Simulation summary

r2SCAN+rVV10 gives CuK2SbCl6 in Fm-3m an electron density-of-states effective mass of 0.95 m0, an electron effective mass in the lightest direction of 0.38 m0, an electron effective mass in the heaviest direction of 0.38 m0, an energy of the next band above the CBM at the same k-point, relative to the CBM of 2.24 eV, a hole DOS mass of 1.10 m0 and a hole effective mass in the lightest direction of 0.42 m0.

r2SCAN gives LiIn2SbO6 in Pmn21 a volume of 12.2 Å3/atom.

r2SCAN, for the best-conducting or the mean polarisation predicts that MoTi4C5 in R-3m has a lowest plasmon energy for the most conductive or the average polarisation of 12.25 eV.

r2SCAN+rVV10 predicts that ThBeO3 in P2_1 has a formation energy of -3.52 eV/atom.

r2SCAN predicts that Ti2O6Te in P31m has a net magnetization of 0.00 μ_B/atom.

r2SCAN+U predicts that UV2O6 in P-31m has a harmonic volumetric heat capacity at 298 K (r2SCAN+U) of 2.90 MJ/(m³·K).

r2SCAN+D4 gives PCl3 in R-3 a net magnetization of 0.00 μ_B/atom.

PBE0 gives β-lithium alanate a theoretical lowest direct bandgap of 5.77 eV and a theoretical density of 1.19 g cm⁻³. Experimentally, LiAlH4 (P21/c) has a density of 917 kg/m³ (298 K).

Boltzmann equation in r2SCAN gives wolframite InTaO4 in P2/c an off-diagonal share of the lattice thermal conductivity at 300 K from r2SCAN Boltzmann transport of 3 %, a mean phonon thermal conductivity at 300 K calculated with the r2SCAN functional of 12.7 W/(m·K), a κ_L,max/κ_L,min at 300 K (r2SCAN, BTE) of 1.69, a 300 K lattice thermal conductivity (LTC) in the lowest-κ direction from r2SCAN Boltzmann transport calculations of 9.51 W/(m·K) and an average phonon linewidth-to-frequency ratio at 300 K from the Boltzmann transport equation with r2SCAN of 1.4 %.

r2SCAN gives Sc4TaN5 in I4/m a net magnetization of 0.00 μ_B/atom.

HSE06 gives Y(NH2)3 in P21/c a theoretical electronic band gap of 4.07 eV.

r2SCAN predicts that PdTa4Hf3 in P4/mmm has a net magnetization of 0.00 μ_B/atom.

r2SCAN gives ordered Pd2Ga0.5Al2.5 in P-3m1 a flat-surface solar absorptance of 42 %, a localised surface plasmon Q factor (−ε_1/ε_2) for 633 nm light of 0.25, a reflectivity at 633 nm of 59 %, a light transmittance τ_v of a layer of thickness 10 nm under daylight illumination of 32 %, a polarization-dependent reflectance difference (633 nm) of 11 points and a ratio of the second-largest to the largest principal plasma energy of 1.

HSE06 gives ScTlO2 in R-3m a volume of 14.6 Å3/atom.

r2SCAN predicts that AlGa2Sb3 in Imm2 (remark: without LO-TO splitting) has a highest phonon wavenumber at q = 0 (without LO–TO splitting) of 317 1/cm.

optB86b-vdW gives ordered Sn0.5Ge0.5F2 in P2_1 a formation energy of -2.28 eV/atom.

HSE06 predicts that Ag11Sb5Si6Te22 in C2 has a theoretical electronic band gap of 0.54 eV.

Boltzmann equation in PET-MAD, on a structure that the potential relaxed and DFT didn't gives NaSrLaBr6 in P3 (temperature: 300) a fractional contribution of the wave-like channel to κ_ph at T = 300 K from the BTE using a machine-learning potential (MLP) of 29 %, a 4-phonon scattering normalised by total scattering for heat-transporting modes at 300 K (phonon Boltzmann equation, MLFF) of 9 % and a cutoff MFP giving half of the total lattice thermal conductivity at 300 K by the BTE with a machine-learned force field of 5.8 nm.

HSE06 gives AsPO4 in Cc a formation energy of -1.79 eV/atom.

r2SCAN predicts that NbTaBaO6 in Pmc2_1 has a theoretical density of 6.74 g cm⁻³ and an atomization energy per atom of 6.92 eV/atom.

r2SCAN gives B2 TlY a theoretical electronic band gap of 0.00 eV.

r2SCAN+rVV10 predicts that cesium hexaiodozirconate (Cs2ZrI6) in P6_3mc has a theoretical density of 4.78 g cm⁻³, a decomposition energy (negative if stable) of 8 meV/atom and an atomization energy per atom of 3.27 eV/atom.

r2SCAN+D4 predicts that alpha-molybdic anhydride in Pnma has a theoretical density of 4.76 g cm⁻³ and a decomposition energy (negative if stable) of 26 meV/atom. When MoO3 (Pnma) is measured, the density is 4.7 g/cm³ (298 K).

r2SCAN+rVV10 gives tetragonal TlInSe2 in I4/mcm an average electron effective mass of 0.43 m0.

r2SCAN predicts that Hf2Zr3Ir3H in Cmcm has a net magnetization of 0.00 μ_B/atom.

r2SCAN+rVV10 predicts that MnBiTe2I in P3m1 has a formation energy of -0.47 eV/atom.

r2SCAN gives bismuth(V) fluoride (BiF5) in I4/m a largest principal effective mass of holes of 23.68 m0, a splitting between the top two valence bands at the VBM of 0.26 eV, a closest approach in energy of the next band to the lowest conduction band in the vicinity of the CBM of 5.00 eV, a closest approach in energy of the top valence band to the next lower band around the VBM of 0.10 eV, a max(⟨m_e*⟩, ⟨m_h*⟩) of 16.29 m0 and an average effective mass m* of the heavier charge carrier relative to that of the lighter one of 15.26.

r2SCAN+rVV10, averaged at 300 K gives FeAuSe2 in I-42d an average hole effective mass of 0.64 m0.

r2SCAN predicts that GaCd2YS4 in P-3m1 has an average electron effective mass of 0.24 m0.

r2SCAN gives caesium iodate (CsIO3) in Pmn2_1 a high-frequency dielectric constant ε_∞ (r2SCAN) of 3.36.

r2SCAN gives MoCaO3 in Imma a formation energy of -2.59 eV/atom. As measured, MoCaO3 (Pnma) has a formation enthalpy of -296 kcal/mol (298 K).

r2SCAN predicts that ZrNiSiAs in P4/nmm (remark: the magnetic order is undecided) has a net magnetization of 0.00 μ_B/atom.